Relaxed structures from a DFT study of these cases:
- P on Si's site with added H near the interface of HfO2/SiO2 on Si(001)
- P on Si's site near the interface of HfO2/SiO2 on Si(001)

They can include metastable forms and reference structures, such as a clean host or a free molecule. Learned potentials proposed many of the starting structures, and made any amorphous part.

A periodic cell (H5Hf33O130PSi121, charge +1, net moment 1 μB), relaxed in r2SCAN:
290
Lattice="10.8885 0 0 0 10.8885 0 1.0762 -0.3654 37.9438" pbc="T T T"
O 2.91 2.646 0.127
O 8.38 8.03 0.198
Si 4.072 3.789 0.276
Si 9.503 9.206 0.263
Si 1.631 1.669 0.392
Si 2.044 6.981 0.355
Si 4.159 9.31 0.409
Si 7.55 1.734 0.544
Si 7.244 6.905 0.489
Si 9.23 3.505 0.592
Si 0.291 8.078 1.533
Si 5.719 2.709 1.64
Si 2.87 10.863 1.591
Si 3.065 5.387 1.703
Si 5.684 8.119 1.743
Si 8.519 10.838 1.699
Si 0.149 2.687 1.844
Si 8.353 5.308 1.782
Si 4.324 1.291 2.958
Si 9.839 6.709 2.983
Si 1.592 9.444 2.989
Si 7.089 9.491 3.041
Si 6.985 4.015 3.147
Si 1.615 4.072 3.061
Si 4.401 6.706 3.112
Si 9.838 1.206 3.178
Si 2.984 2.647 4.364
Si 8.408 2.613 4.427
Si 0.268 5.399 4.43
Si 2.978 8.088 4.369
Si 8.459 8.077 4.359
Si 5.683 10.827 4.374
Si 5.703 5.367 4.526
Si 0.312 10.745 4.481
Si 4.353 9.432 5.748
Si 1.668 1.274 5.779
Si 7.048 1.264 5.771
Si 4.318 3.972 5.797
Si 9.797 3.988 5.764
Si 1.641 6.739 5.769
Si 7.119 6.735 5.796
Si 9.799 9.397 5.787
Si 0.274 2.623 7.13
Si 5.699 2.611 7.136
Si 2.976 5.357 7.131
Si 0.286 8.057 7.143
Si 5.726 8.084 7.139
Si 3.013 10.785 7.137
Si 8.429 10.785 7.108
Si 8.464 5.347 7.151
Si 4.394 1.214 8.508
Si 9.789 1.247 8.484
Si 1.645 3.981 8.494
Si 7.068 3.974 8.478
Si 4.343 6.707 8.494
Si 9.856 6.684 8.513
Si 1.63 9.428 8.497
Si 7.119 9.425 8.501
Si 3.015 2.587 9.812
Si 8.411 2.599 9.841
Si 5.714 5.338 9.834
Si 8.515 8.075 9.845
Si 0.311 5.325 9.89
Si 2.985 8.076 9.871
Si 5.767 10.752 9.884
Si 11.131 10.755 9.859
Si 1.647 1.218 11.146
Si 7.13 6.709 11.127
Si 4.382 3.921 11.18
Si 9.778 3.96 11.171
Si 4.393 9.394 11.235
Si 7.099 1.231 11.267
Si 1.619 6.747 11.275
Si 9.819 9.409 11.319
Si 11.122 2.538 12.45
Si 3.042 -0.082 12.526
Si 3.04 5.329 12.495
Si 8.422 5.344 12.511
Si 5.758 2.617 12.616
Si 5.8 7.999 12.56
Si 8.408 10.744 12.686
Si 11.159 8.053 12.753
P 4.924 6.104 13.573
Si 1.543 4.004 13.712
Si 7.112 4.023 13.916
Si 9.869 1.191 13.973
Si 4.346 1.29 13.963
Si 9.607 6.702 14.026
Si 1.861 9.384 13.97
Si 6.991 9.418 14.115
Si 2.665 2.515 15.066
Si 10.914 5.114 15.097
Si 0.684 0.108 15.243
Si 8.751 2.87 15.192
Si 5.22 10.474 15.333
Si 8.017 7.798 15.531
Si 4.987 6.902 15.633
O 1.657 1.37 15.654
O 9.904 3.943 15.709
Si 3.478 8.807 15.693
O 6.572 7.067 15.997
H 0.844 5.743 16.163
O 3.038 3.435 16.417
H 3.943 4.897 16.38
O 8.088 2.19 16.532
H 5.744 0.063 16.646
O 4.634 5.537 16.737
O 11.214 10.313 16.688
O 8.775 8.059 16.966
O 2.566 8.856 17.069
O 6.404 3.773 17.695
Si 1.201 9.442 17.753
Si 7.74 2.832 17.976
Si 2.497 3.363 17.978
O 9.963 5.932 17.96
O 0.997 3.985 18.082
Si 5.205 4.714 18.183
Si 9.687 7.511 18.207
O 11.125 8.247 18.241
O 2.592 1.858 18.51
O 9.121 3.533 18.486
Si 10.42 4.526 18.649
O 3.758 4.173 18.673
O 7.18 1.755 19.022
O 1.696 10.315 19.007
O 5.833 5.698 19.268
O 8.904 7.775 19.625
Si 1.972 0.883 19.651
O 11.427 1.559 20.01
O 6.597 10.24 19.987
O 10.658 4.804 20.205
O 9.051 0.526 20.305
Si 7.428 0.738 20.261
Si 6.326 5.345 20.809
O 2.918 0.756 20.934
O 7.773 4.689 21.022
Si 10.277 1.227 21.077
Si 9.138 8.111 21.206
Hf 5.94 8.975 21.339
O 5.223 4.304 21.417
O 6.326 6.824 21.472
O 10.324 9.077 21.491
O 3.202 5.897 21.638
O 7.039 1.331 21.698
Hf 9.655 4.61 21.843
O 4.087 8.374 21.848
O 9.913 2.578 21.956
O 7.814 8.715 22.044
O 9.271 6.719 22.085
O 1.491 7.832 22.12
O 2.812 3.276 22.195
Si 3.834 4.513 22.2
O 10.85 0.395 22.343
Si 2.956 7.326 22.348
O 5.301 10.44 22.598
Hf 3.122 1.171 22.863
O 11.242 4.945 23.133
Hf 11.501 9.357 23.094
Hf 7.528 6.79 23.336
O 2.496 10.087 23.291
Hf 6.516 0.975 23.593
O 4.867 2.12 23.647
O 1.501 1.924 23.702
O 3.776 4.768 23.843
O 6.417 5.156 23.779
O 8.802 4.983 23.934
Hf 10.355 1.649 23.996
O 8.334 2.098 24.04
O 3.287 7.354 24.023
O 5.822 7.759 24.016
Hf 4.362 9.326 24.133
Hf 1.791 3.942 24.167
O 11.404 7.939 24.627
O 10.585 -0.191 24.735
Hf 10.374 6.143 24.733
O 8.679 7.563 24.794
O 6.169 10.249 24.901
Hf 7.44 3.736 25.001
Hf 4.994 6.055 24.971
O 3.669 0.455 25.055
O 10.95 3.2 25.258
O 1.331 5.595 25.454
O 6.528 1.771 25.598
Hf 4.51 2.313 25.812
O 2.668 3.11 25.874
O 5.538 4.136 25.882
Hf 2.099 7.424 25.988
O 3.668 8.875 26.028
O 6.664 6.35 26.303
O 3.707 6.134 26.487
O 8.553 9.849 26.535
O 9.746 6.084 26.607
Hf 6.753 -0.182 26.78
O 1.412 0.865 26.835
Hf 8.249 7.67 26.799
Hf 10.468 10.507 26.786
O 7.951 3.838 26.891
O 1.221 9.199 26.864
Hf 2.964 10.555 26.92
O 9.882 1.544 27.004
Hf 0.891 2.802 27.149
O 4.664 0.903 27.365
O 6.456 8.86 27.558
Hf 6.46 4.974 27.871
O 9.91 8.013 28.046
O 1.893 6.987 28.057
O 7.247 1.182 28.203
O 10.346 3.99 28.197
O 4.887 3.632 28.333
O 2.211 3.86 28.3
Hf 8.833 2.568 28.371
Hf 3.302 5.562 28.465
O 7.965 6.236 28.541
Hf 9.899 5.923 28.759
O 5.171 6.415 28.828
O 2.718 9.791 28.865
O 10.579 10.411 28.864
Hf 11.665 8.582 28.979
Hf 5.579 1.918 29.21
O 0.895 1.938 29.333
O 7.256 3.537 29.397
Hf 5.734 8.355 29.391
O 5.386 10.513 29.654
O 3.703 1.551 29.888
O 11.038 6.986 30.108
Hf 2.338 3.022 30.184
O 9.247 1.948 30.258
O 2.906 5.153 30.36
O 7.343 8.216 30.376
Hf 3.584 10.404 30.516
Hf 10.871 0.555 30.578
O 9.502 4.72 30.744
O 4.367 8.501 30.874
O 11.756 9.414 30.882
O 5.822 2.553 31.229
Hf 7.899 3.294 31.392
O 1.915 0.901 31.593
O 1.033 3.744 31.626
Si 7.68 8.444 31.941
Si 10.551 4.546 31.953
O 3.476 3.419 32.063
O 7.05 4.975 32.077
Hf 11.135 7.91 32.14
O 2.369 7.251 32.25
O 9.144 7.893 32.206
O 9.851 0.145 32.257
O 7.429 9.999 32.277
Hf 2.49 5.225 32.443
Si 4.803 2.635 32.507
O 7.777 1.75 32.618
O 11.208 5.856 32.619
O 3.18 9.87 32.681
O 6.476 7.636 32.774
Si 8.377 0.287 32.898
O 4.232 1.146 32.859
O 4.703 5.982 32.937
Si 2.717 0.508 32.977
Hf 4.027 7.987 32.959
O 9.754 3.611 33.055
Si 6.352 5.979 33.099
O 5.422 3.33 33.846
O 11.181 8.731 33.941
O 1.905 0.793 34.305
O 2.423 5.205 34.4
O 8.245 0.076 34.517
O 7.165 5.859 34.51
Si 9.976 3.443 34.717
O 3.392 7.627 34.814
O 11.501 2.89 35.07
O 9.245 7.467 35.25
O 3.479 2.542 35.33
O 8.785 2.51 35.25
O 9.627 4.915 35.272
Si 1.948 1.96 35.44
Si 5.107 2.793 35.37
Si 2.43 6.448 35.431
Si 10.746 8.129 35.365
Si 7.808 1.24 35.546
O 6.195 1.567 35.51
Si 8.473 6.059 35.469
O 11.811 6.967 35.727
O 5.447 3.783 36.624
O 10.814 9.2 36.618
O 1.872 1.248 36.898
O 2.869 5.855 36.884
O 8.167 0.753 37.036
O 7.865 5.962 36.974
H 5.897 9.512 37.147
H 10.794 3.571 37.211
O 4.16 7.804 37.877

A periodic cell (H5Hf33O130PSi121), relaxed in r2SCAN:
290
Lattice="10.8885 0 0 0 10.8885 0 1.0762 -0.3654 37.9438" pbc="T T T"
O 2.906 2.652 0.115
O 8.377 8.035 0.185
Si 4.069 3.795 0.283
Si 9.499 9.212 0.269
Si 1.629 1.675 0.4
Si 2.04 6.991 0.365
Si 4.152 9.318 0.418
Si 7.241 6.913 0.495
Si 7.545 1.74 0.555
Si 9.223 3.512 0.6
Si 0.286 8.086 1.543
Si 5.714 2.716 1.65
Si 2.866 10.871 1.602
Si 3.06 5.394 1.709
Si 5.68 8.128 1.749
Si 8.514 10.844 1.707
Si 0.145 2.695 1.849
Si 8.348 5.316 1.79
Si 4.319 1.3 2.971
Si 9.833 6.717 2.994
Si 1.587 9.453 3.001
Si 1.609 4.08 3.071
Si 4.396 6.715 3.119
Si 7.084 9.499 3.051
Si 9.834 1.214 3.185
Si 6.981 4.023 3.159
Si 8.405 2.62 4.439
Si 2.978 2.657 4.377
Si 0.263 5.407 4.441
Si 2.974 8.096 4.381
Si 8.453 8.086 4.371
Si 5.679 10.835 4.387
Si 5.696 5.378 4.535
Si 0.306 10.755 4.493
Si 1.662 1.285 5.793
Si 7.044 1.272 5.787
Si 4.311 3.985 5.808
Si 9.793 3.996 5.779
Si 1.635 6.748 5.781
Si 7.11 6.746 5.807
Si 4.348 9.443 5.762
Si 9.792 9.408 5.798
Si 0.273 2.633 7.15
Si 5.695 2.627 7.146
Si 2.969 5.367 7.147
Si 8.422 10.79 7.127
Si 8.452 5.356 7.16
Si 0.278 8.066 7.154
Si 5.721 8.095 7.156
Si 3.009 10.798 7.15
Si 4.394 1.23 8.518
Si 9.785 1.254 8.5
Si 1.647 3.99 8.519
Si 7.062 3.986 8.496
Si 4.34 6.714 8.511
Si 9.845 6.69 8.518
Si 1.625 9.437 8.506
Si 7.115 9.428 8.526
Si 3.031 2.604 9.84
Si 8.407 2.609 9.854
Si 0.289 5.33 9.895
Si 5.709 5.35 9.857
Si 2.977 8.087 9.881
Si 8.507 8.066 9.87
Si 5.772 10.782 9.895
Si 11.128 10.76 9.871
Si 1.639 1.238 11.15
Si 4.397 3.938 11.227
Si 9.745 3.989 11.193
Si 7.123 6.705 11.169
Si 4.382 9.432 11.228
Si 7.08 1.274 11.294
Si 1.582 6.763 11.268
Si 9.808 9.419 11.331
Si 11.108 2.552 12.444
Si 3.038 -0.058 12.526
Si 3.012 5.365 12.478
Si 5.777 8.037 12.543
Si 8.364 5.293 12.574
Si 8.405 -0.122 12.687
Si 5.816 2.684 12.69
Si 11.144 8.059 12.764
P 4.911 6.129 13.509
Si 1.545 4.01 13.7
Si 4.368 1.303 13.95
Si 9.901 1.173 13.974
Si 9.595 6.68 14.023
Si 1.881 9.374 13.962
Si 7.085 4.081 14.127
Si 6.992 9.426 14.106
Si 2.674 2.508 15.039
Si 10.916 5.099 15.097
Si 0.712 0.095 15.215
Si 8.787 2.85 15.165
Si 5.217 10.474 15.324
Si 8.015 7.786 15.511
O 1.67 1.366 15.645
Si 4.993 6.897 15.582
O 9.947 3.914 15.74
Si 3.486 8.791 15.674
O 6.56 7.095 15.996
H 0.854 5.742 16.153
H 3.966 4.88 16.345
O 3.044 3.429 16.399
O 8.137 2.157 16.531
H 5.736 0.065 16.639
O 4.647 5.525 16.71
O 11.227 10.309 16.671
O 8.77 8.053 16.961
O 2.575 8.839 17.063
O 6.42 3.751 17.706
Si 1.209 9.434 17.727
Si 7.763 2.813 17.948
Si 2.512 3.359 17.954
O 9.971 5.928 17.963
O 1.012 3.978 18.089
Si 5.217 4.706 18.143
Si 9.69 7.51 18.187
O 11.124 8.252 18.24
O 2.604 1.856 18.5
O 9.129 3.525 18.502
Si 10.429 4.516 18.628
O 3.774 4.165 18.655
O 7.204 1.741 19.013
O 1.699 10.305 18.994
O 5.835 5.686 19.251
Si 1.977 0.874 19.623
O 8.911 7.764 19.622
O 11.435 1.553 20
O 6.607 10.228 19.981
Si 7.441 0.728 20.244
O 10.663 4.795 20.195
O 9.061 0.5 20.314
Si 6.319 5.331 20.785
O 2.918 0.748 20.919
O 7.768 4.686 21.033
Si 10.29 1.215 21.064
Si 9.138 8.094 21.198
Hf 5.944 8.957 21.314
O 5.221 4.292 21.411
O 6.312 6.806 21.466
O 10.312 9.068 21.51
O 3.2 5.888 21.64
O 7.047 1.318 21.687
Hf 9.657 4.599 21.817
O 4.091 8.366 21.872
O 9.918 2.563 21.95
O 7.806 8.691 22.035
O 9.275 6.706 22.087
O 1.49 7.823 22.122
O 2.806 3.27 22.188
Si 3.834 4.501 22.191
O 10.873 0.389 22.334
Si 2.954 7.315 22.351
O 5.316 10.418 22.585
Hf 3.115 1.16 22.838
O 11.237 4.933 23.129
Hf 11.502 9.351 23.091
Hf 7.522 6.762 23.319
O 2.5 10.079 23.284
Hf 6.521 0.961 23.572
O 4.865 2.1 23.625
O 1.506 1.918 23.702
O 3.778 4.75 23.84
O 6.412 5.133 23.788
O 8.798 4.971 23.936
Hf 10.358 1.644 23.978
O 8.337 2.087 24.036
O 3.282 7.337 24.027
O 5.821 7.735 24.023
Hf 4.367 9.308 24.117
Hf 1.789 3.935 24.159
O 11.399 7.934 24.628
O 10.582 -0.193 24.73
Hf 10.369 6.137 24.719
O 8.667 7.55 24.783
O 6.169 10.239 24.893
O 3.669 0.442 25.049
Hf 7.442 3.723 25.002
Hf 4.991 6.039 24.973
O 10.949 3.187 25.255
O 1.325 5.588 25.448
O 6.526 1.761 25.583
Hf 4.503 2.298 25.776
O 2.666 3.104 25.872
O 5.535 4.12 25.897
Hf 2.097 7.416 25.985
O 3.666 8.867 26.019
O 6.658 6.345 26.311
O 3.702 6.123 26.488
O 8.554 9.847 26.526
O 9.742 6.082 26.598
Hf 6.758 -0.179 26.767
O 1.413 0.859 26.833
Hf 8.247 7.664 26.787
Hf 10.47 10.502 26.78
O 7.948 3.833 26.894
O 1.224 9.196 26.86
Hf 2.968 10.551 26.91
O 9.883 1.538 27.011
Hf 0.892 2.797 27.143
O 4.656 0.921 27.358
O 6.453 8.868 27.553
Hf 6.461 4.976 27.878
O 9.914 8.012 28.034
O 1.892 6.982 28.055
O 7.239 1.188 28.195
O 10.346 3.988 28.192
O 2.207 3.86 28.298
Hf 8.833 2.567 28.37
O 4.877 3.67 28.381
Hf 3.31 5.556 28.468
O 7.969 6.235 28.541
Hf 9.903 5.923 28.75
O 5.172 6.429 28.829
O 2.723 9.789 28.86
O 10.58 10.407 28.862
Hf 11.668 8.579 28.974
Hf 5.573 1.927 29.208
O 0.895 1.937 29.333
O 7.26 3.535 29.399
Hf 5.732 8.368 29.388
O 5.382 10.523 29.653
O 3.699 1.554 29.886
O 11.034 6.988 30.103
Hf 2.336 3.027 30.182
O 9.247 1.943 30.257
O 2.892 5.16 30.36
O 7.342 8.227 30.371
Hf 3.579 10.408 30.515
Hf 10.871 0.553 30.575
O 9.506 4.716 30.741
O 4.367 8.509 30.875
O 11.762 9.413 30.878
O 5.823 2.55 31.23
Hf 7.901 3.294 31.393
O 1.914 0.899 31.592
O 1.034 3.74 31.631
Si 7.681 8.445 31.937
Si 10.552 4.545 31.953
O 3.48 3.425 32.057
O 7.05 4.974 32.075
Hf 11.137 7.912 32.141
O 2.369 7.253 32.249
O 9.145 7.892 32.197
O 9.853 0.142 32.256
O 7.432 9.999 32.281
Hf 2.49 5.226 32.447
Si 4.803 2.636 32.508
O 7.78 1.749 32.615
O 11.21 5.857 32.615
O 3.178 9.872 32.682
O 6.478 7.636 32.769
Si 8.38 0.287 32.902
O 4.229 1.148 32.856
O 4.704 5.985 32.935
Si 2.715 0.51 32.979
Hf 4.027 7.989 32.961
O 9.752 3.615 33.055
Si 6.353 5.979 33.099
O 5.421 3.332 33.846
O 11.174 8.736 33.938
O 1.901 0.796 34.305
O 2.426 5.211 34.401
O 8.248 0.08 34.52
O 7.166 5.862 34.508
Si 9.975 3.447 34.721
O 3.392 7.631 34.811
O 11.501 2.894 35.065
O 8.781 2.514 35.245
O 9.242 7.472 35.242
O 3.477 2.545 35.321
O 9.625 4.921 35.269
Si 1.947 1.962 35.444
Si 5.106 2.796 35.374
Si 2.43 6.454 35.437
Si 10.742 8.136 35.367
O 6.193 1.568 35.503
Si 8.471 6.064 35.474
Si 7.807 1.244 35.552
O 11.808 6.97 35.715
O 5.447 3.786 36.624
O 10.814 9.203 36.617
O 1.872 1.251 36.898
O 2.865 5.866 36.887
O 8.166 0.762 37.04
O 7.863 5.968 36.974
H 10.777 3.571 37.212
H 5.886 9.521 37.153
O 4.154 7.812 37.876

A periodic cell (H5Hf33O130PSi121, charge +2), relaxed in r2SCAN:
290
Lattice="10.8885 0 0 0 10.8885 0 1.0762 -0.3654 37.9438" pbc="T T T"
O 2.925 2.63 0.139
O 8.396 8.015 0.212
Si 9.519 9.19 0.248
Si 4.086 3.775 0.261
Si 2.064 6.963 0.337
Si 1.644 1.651 0.378
Si 4.182 9.292 0.393
Si 7.569 1.716 0.521
Si 7.262 6.885 0.477
Si 9.252 3.489 0.575
Si 0.312 8.063 1.516
Si 5.74 2.695 1.622
Si 2.891 10.847 1.574
Si 3.085 5.372 1.693
Si 5.703 8.101 1.735
Si 8.538 10.825 1.685
Si 0.166 2.67 1.835
Si 8.375 5.289 1.769
Si 4.346 1.275 2.937
Si 1.636 4.055 3.046
Si 9.863 6.693 2.963
Si 1.613 9.428 2.97
Si 7.111 9.475 3.026
Si 7.004 3.999 3.129
Si 4.422 6.687 3.102
Si 9.854 1.19 3.166
Si 3.008 2.628 4.347
Si 8.485 8.061 4.342
Si 8.425 2.601 4.411
Si 0.29 5.386 4.413
Si 2.998 8.074 4.353
Si 5.705 10.812 4.356
Si 5.728 5.349 4.517
Si 0.335 10.727 4.464
Si 9.819 3.974 5.741
Si 4.377 9.416 5.727
Si 7.068 1.249 5.752
Si 1.693 1.254 5.76
Si 4.342 3.949 5.783
Si 1.665 6.723 5.75
Si 7.152 6.718 5.78
Si 9.825 9.379 5.772
Si 0.295 2.607 7.101
Si 5.721 2.586 7.128
Si 3 5.34 7.111
Si 8.5 5.333 7.141
Si 0.315 8.041 7.131
Si 5.754 8.069 7.114
Si 3.037 10.763 7.121
Si 8.454 10.776 7.085
Si 4.407 1.19 8.502
Si 9.817 1.235 8.458
Si 1.658 3.967 8.465
Si 7.097 3.957 8.454
Si 4.373 6.692 8.464
Si 9.893 6.674 8.509
Si 1.66 9.41 8.488
Si 7.138 9.422 8.471
Si 3.01 2.569 9.784
Si 8.441 2.585 9.818
Si 5.739 5.319 9.805
Si 8.543 8.088 9.81
Si 11.162 10.75 9.839
Si 0.358 5.313 9.893
Si 3.029 8.051 9.857
Si 5.782 10.719 9.883
Si 1.674 1.198 11.143
Si 4.401 3.886 11.129
Si 7.172 6.7 11.07
Si 7.138 1.201 11.234
Si 9.828 3.925 11.152
Si 1.716 6.705 11.281
Si 4.426 9.34 11.253
Si 9.86 9.398 11.289
Si 8.476 5.365 12.448
Si 3.076 -0.098 12.521
Si 11.154 2.524 12.465
Si 3.122 5.254 12.54
Si 5.747 2.57 12.554
Si 5.865 7.923 12.582
Si 11.228 8.044 12.694
Si 8.444 10.736 12.663
P 5.06 5.997 13.687
Si 1.573 3.973 13.752
Si 7.001 4.13 13.759
Si 1.837 9.41 13.945
Si 4.352 1.291 13.964
Si 9.808 1.251 13.973
Si 9.691 6.711 13.963
Si 7.006 9.43 14.093
Si 2.677 2.487 15.125
Si 10.933 5.122 15.098
Si 8.635 2.968 15.197
Si 0.625 0.11 15.254
Si 5.246 10.482 15.324
Si 8.213 7.913 15.455
O 1.66 1.311 15.625
O 9.824 4.01 15.65
Si 4.886 6.863 15.737
Si 3.48 8.847 15.663
O 6.687 7.098 16.048
H 0.83 5.751 16.18
O 7.979 2.272 16.507
O 3.037 3.334 16.462
H 5.778 0.045 16.64
O 11.19 10.284 16.684
O 4.703 5.827 16.94
H 6.866 6.714 16.926
O 8.852 8.093 16.942
O 2.591 8.911 17.04
O 6.321 3.848 17.657
Si 1.228 9.469 17.766
O 9.954 5.949 17.933
Si 7.638 2.906 17.981
Si 2.48 3.39 17.999
O 0.945 3.975 18.035
Si 5.114 4.817 18.173
Si 9.747 7.527 18.225
O 11.191 8.238 18.242
O 9.052 3.586 18.436
O 2.576 1.907 18.594
Si 10.388 4.527 18.636
O 3.69 4.251 18.696
O 7.11 1.806 19.015
O 1.715 10.354 18.996
O 5.85 5.698 19.299
O 8.917 7.807 19.597
Si 1.954 0.91 19.707
O 11.383 1.543 20.027
O 6.548 10.281 19.984
O 10.632 4.808 20.182
O 8.991 0.581 20.296
Si 7.366 0.788 20.267
Si 6.319 5.359 20.838
O 2.874 0.756 20.999
Si 10.223 1.245 21.094
O 7.769 4.707 21.052
Si 9.14 8.146 21.197
O 5.212 4.322 21.439
Hf 5.921 9.014 21.36
O 10.341 9.103 21.442
O 6.327 6.856 21.473
O 3.185 5.915 21.63
O 6.981 1.374 21.703
O 4.073 8.394 21.824
Hf 9.655 4.635 21.853
O 9.892 2.606 21.965
O 7.818 8.756 22.022
O 9.269 6.751 22.067
O 1.483 7.864 22.106
O 2.802 3.295 22.222
Si 3.82 4.537 22.211
Si 2.945 7.348 22.334
O 10.768 0.404 22.365
O 5.259 10.477 22.608
Hf 3.131 1.204 22.927
O 11.241 4.965 23.136
Hf 11.49 9.381 23.086
Hf 7.522 6.822 23.322
O 2.478 10.105 23.332
Hf 6.471 1.01 23.613
O 1.471 1.935 23.708
O 4.861 2.167 23.685
O 3.756 4.817 23.846
O 6.41 5.202 23.762
O 8.795 4.994 23.92
Hf 10.331 1.667 24.018
O 8.304 2.114 24.041
O 3.272 7.384 24.012
O 5.812 7.792 24.001
Hf 4.345 9.353 24.148
Hf 1.795 3.95 24.176
O 11.386 7.942 24.605
O 10.581 -0.178 24.743
Hf 10.361 6.143 24.739
O 8.671 7.559 24.797
O 6.167 10.252 24.891
Hf 7.423 3.757 24.968
Hf 4.98 6.09 24.962
O 3.675 0.481 25.098
O 10.943 3.229 25.267
O 1.321 5.607 25.462
O 6.509 1.773 25.634
O 5.539 4.182 25.837
O 2.67 3.112 25.872
Hf 4.544 2.356 26.011
Hf 2.072 7.443 25.956
O 3.655 8.863 26.032
O 6.646 6.35 26.305
O 3.685 6.145 26.491
O 8.55 9.815 26.536
O 9.739 6.089 26.617
Hf 6.732 -0.214 26.775
Hf 8.233 7.655 26.804
Hf 10.446 10.518 26.779
O 1.414 0.873 26.859
O 7.949 3.827 26.864
O 1.185 9.197 26.858
Hf 2.953 10.54 26.92
O 9.882 1.56 26.977
Hf 0.897 2.808 27.141
O 4.72 0.73 27.406
O 6.442 8.829 27.576
Hf 6.429 4.913 27.822
O 1.829 7.003 28.044
O 4.98 3.301 28.058
O 9.859 7.993 28.097
O 7.306 1.104 28.215
O 10.349 3.988 28.201
O 2.262 3.849 28.296
Hf 8.825 2.563 28.353
Hf 3.205 5.625 28.457
O 7.925 6.183 28.53
Hf 9.864 5.911 28.774
O 5.132 6.316 28.822
O 2.698 9.754 28.865
O 10.555 10.419 28.865
Hf 11.617 8.587 28.983
Hf 5.624 1.763 29.235
O 0.897 1.941 29.336
O 7.224 3.498 29.383
Hf 5.726 8.276 29.391
O 5.402 10.46 29.716
O 3.704 1.505 29.878
O 11.033 6.968 30.119
Hf 2.354 2.995 30.182
O 9.243 1.953 30.251
O 2.924 5.125 30.361
O 7.325 8.153 30.389
Hf 3.566 10.359 30.511
Hf 10.861 0.56 30.575
O 9.485 4.709 30.747
O 4.339 8.437 30.853
O 11.733 9.406 30.885
O 5.806 2.535 31.224
Hf 7.881 3.281 31.374
O 1.919 0.88 31.594
O 1.029 3.731 31.607
Si 10.544 4.525 31.946
Si 7.671 8.421 31.945
O 3.462 3.388 32.076
O 7.046 4.962 32.076
Hf 11.127 7.886 32.132
O 9.136 7.875 32.22
O 9.846 0.146 32.255
O 2.358 7.226 32.254
O 7.428 9.983 32.256
Hf 2.477 5.201 32.435
Si 4.798 2.611 32.507
O 7.762 1.738 32.609
O 11.2 5.831 32.623
O 3.187 9.846 32.669
O 6.466 7.623 32.791
Si 8.366 0.275 32.883
O 4.237 1.125 32.88
O 4.7 5.958 32.941
Hf 4.025 7.958 32.95
Si 2.724 0.485 32.974
O 9.76 3.582 33.052
Si 6.348 5.961 33.101
O 5.423 3.313 33.843
O 11.19 8.708 33.939
O 1.914 0.763 34.307
O 2.418 5.18 34.398
O 8.232 0.057 34.504
O 7.169 5.837 34.511
Si 9.981 3.419 34.707
O 3.394 7.606 34.813
O 11.504 2.864 35.072
O 3.483 2.524 35.34
O 8.793 2.487 35.253
O 9.633 4.889 35.272
O 9.253 7.445 35.258
Si 1.953 1.937 35.431
Si 5.11 2.777 35.361
Si 2.433 6.426 35.421
Si 10.755 8.106 35.357
Si 7.809 1.221 35.533
O 6.197 1.554 35.52
Si 8.481 6.034 35.459
O 11.819 6.949 35.743
O 5.451 3.773 36.617
O 10.82 9.185 36.61
O 1.879 1.228 36.897
O 2.883 5.832 36.877
O 8.175 0.727 37.027
O 7.878 5.94 36.972
H 5.926 9.494 37.137
H 10.829 3.566 37.204
O 4.183 7.785 37.872
